## hexagonal Mg<sub>2</sub>Cu<sub>3</sub>Zn (P6<sub>3</sub>/mmc, no. 194), neutral magnesium-on-zinc antisite defect, 36-atom cell
HISS results
density of states within about 0.4 eV of the Fermi level: 0.279 states/eV per atom

## tetragonal ordered Ta<sub>0.5</sub>Nb<sub>0.5</sub>Se<sub>4</sub> (P422, no. 89), sulfur on the selenium site, 6.25% S
LDA results
remark: doubtful: the cells may differ in a second way, such as a distortion that only some of them made, so their differences needn't come from the stated change
density of states within about 0.4 eV of the Fermi level: 0.266 states/eV per atom

## Hf4SnC2Bi (P-6m2), Ga substituting for Sn, 1 in 4
r²SCAN results
density of states within about 0.4 eV of the Fermi level: 0.367 states/eV per atom

## rock salt tantalum carbide (Fm-3m, no. 225), titanium on the tantalum site, 1 in 27
HSE results
density of states within about 0.4 eV of the Fermi level: 0.230 states/eV per atom

## Ru2GaB (C2/c), Cu substituting for Ru, 1 in 12
HSE results
density of states within about 0.4 eV of the Fermi level: 0.257 states/eV per atom

## oP10-iron tetraboride, carbon on the boron site (6-fold site), 1 in 32
GGA-PBEsol results
density of states within about 0.4 eV of the Fermi level: 0.309 states/eV per atom

## PdNiPtSi2 (Pmc21)
HSE results
density of states within about 0.4 eV of the Fermi level: 0.113 states/eV per atom
shear modulus (Hill average): 53.80 GPa
Young's modulus (Hill average): 148.2 GPa
highest zone-centre vibration of the computed cell: 437.5 cm⁻¹
Poisson's ratio (Hill average): 0.377
longitudinal speed of sound in a polycrystal: 5.092 km/s

## tetragonal ZrWN (P4/nmm, no. 129), fluorine on the nitrogen site, 1 in 8
GGA-PBEsol results
density of states within about 0.4 eV of the Fermi level: 0.853 states/eV per atom

## monoclinic Mg<sub>4</sub>Pd<sub>2</sub>Sn<sub>5</sub> (P2/m, no. 10), neutral native magnesium interstitial, 33-atom cell
AM05 results
density of states within about 0.4 eV of the Fermi level: 0.393 states/eV per atom

## SnGeSi6 (P3m1), Al substituting for Ge, 1 in 4
GGA-PBEsol results
density of states within about 0.4 eV of the Fermi level: 0.108 states/eV per atom

## monoclinic Ag<sub>7</sub>AuGa<sub>2</sub>Sb (Cm, no. 8)
PBEsol+D3(BJ) results
density of states within about 0.4 eV of the Fermi level: 0.302 states/eV per atom

## trigonal Ru<sub>3</sub>Ir<sub>2</sub>Co (P-3m1, no. 164)
HSE results
density of states within about 0.4 eV of the Fermi level: 0.656 states/eV per atom
spin polarisation near the Fermi level: 5.07 %
largest spin moment on one atom: 2.204 μB

## rhombohedral Pd<sub>9</sub>Te<sub>17</sub>N (R3m, no. 160)
r²SCAN results
density of states within about 0.4 eV of the Fermi level: 0.466 states/eV per atom

## monoclinic Ge<sub>5</sub>Si<sub>2</sub>C (Cm, no. 8), neutral missing germanium atom (site 2 of 5), 32-atom cell
HSE results
density of states within about 0.4 eV of the Fermi level: 0.125 states/eV per atom

## tetragonal FePt<sub>3</sub> (P4/mmm, no. 123), palladium on the platinum site (site 1 of 2), 1 in 24
HSE results
density of states within about 0.4 eV of the Fermi level: 0.477 states/eV per atom
net spin moment of the cell: 0.000 μB
largest spin moment on one atom: 3.903 μB

## orthorhombic ZrMo<sub>2</sub>VS<sub>8</sub> (Pmm2, no. 25)
HSE06+D3(BJ) results
density of states within about 0.4 eV of the Fermi level: 0.308 states/eV per atom

## monoclinic Au<sub>8</sub>In (C2/m, no. 12)
BLYP results
density of states within about 0.4 eV of the Fermi level: 0.292 states/eV per atom

## ZrTi7O4 (P3m1)
GGA-PBEsol results
density of states within about 0.4 eV of the Fermi level: 0.451 states/eV per atom
energy of mixing from Ti2O and Zr2O in the P-3m1 structure: 30.08 meV/atom

## hexagonal Y<sub>2</sub>PtSi<sub>3</sub> (P6/mmm, no. 191), arsenic on the silicon site, 1 in 12
r2SCAN+SOC results
density of states within about 0.4 eV of the Fermi level: 0.298 states/eV per atom

## tetragonal Pt<sub>3</sub>Al (P4/mbm, no. 127), tin on the platinum site (site 3 of 3), 1 in 24
vdW-DF3-opt2 results
density of states within about 0.4 eV of the Fermi level: 0.420 states/eV per atom

## orthorhombic MgAg<sub>2</sub>Ga<sub>5</sub> (Pbam, no. 55)
r²SCAN results
density of states within about 0.4 eV of the Fermi level: 0.310 states/eV per atom

## Ta2CrS6 (C2/m)
r2SCAN+rVV10 results
density of states within about 0.4 eV of the Fermi level: 0.261 states/eV per atom
spin polarisation near the Fermi level: -36.58 %
largest spin moment on one atom: 2.647 μB

## tetragonal TaIr (I4<sub>1</sub>/amd, no. 141), niobium on the tantalum site, 1 in 18
GGA-PBEsol results
density of states within about 0.4 eV of the Fermi level: 0.604 states/eV per atom

## hexagonal Ti<sub>4</sub>AlGeC<sub>2</sub> (P-6m2, no. 187), silicon on the germanium site, 1 in 4
LDA results
density of states within about 0.4 eV of the Fermi level: 0.403 states/eV per atom

## MgRuIrSn (F-43m), Sb substituting for Sn, 25% Sb
GGA-PBEsol results
density of states within about 0.4 eV of the Fermi level: 0.296 states/eV per atom

## monoclinic CaMgAl (C2/m, no. 12), neutral magnesium-on-aluminum antisite defect, 36-atom cell
r2SCAN+D4 results
density of states within about 0.4 eV of the Fermi level: 0.524 states/eV per atom

## tetragonal La<sub>2</sub>Pd<sub>4</sub>InGe<sub>3</sub> (P-4m2, no. 115)
r²SCAN results
density of states within about 0.4 eV of the Fermi level: 0.548 states/eV per atom

## SrRh2 (P63/mmc)
r2SCAN+SOC results
density of states within about 0.4 eV of the Fermi level: 0.938 states/eV per atom

## TaV5Rh2 (P-4m2), neutral Ta-on-Rh antisite, 32-atom cell
r2SCAN+SOC results
density of states within about 0.4 eV of the Fermi level: 0.845 states/eV per atom

## triclinic Y<sub>6</sub>PbGe<sub>3</sub>Si<sub>4</sub> (P1, no. 1)
r²SCAN results
density of states within about 0.4 eV of the Fermi level: 0.407 states/eV per atom
energy of mixing from Y3Ge2Si2 and Y3Pb2Si2 in the C2/m structure: 16.13 meV/atom

## Ag2GaAl4 (R-3m)
GGA-PBEsol results
density of states within about 0.4 eV of the Fermi level: 0.314 states/eV per atom

## In4GaAlSb6 (Pmm2)
vdW-DF2 results
remark: doubtful
density of states within about 0.4 eV of the Fermi level: 0.469 states/eV per atom